Computed values

Q: What does r²SCAN+D3(BJ) give for the (110) surface of Al2SiSe (I-42d) (8.0 Å film)?
A: The valence band maximum below the vacuum level is 5.30 eV.

Task: estimate the hybrid DFT (HSE06) result for the (11-20) surface of Ac2S2Te (P-3m1) (9.7 Å film).
Answer: valence band maximum below the vacuum level 4.87 eV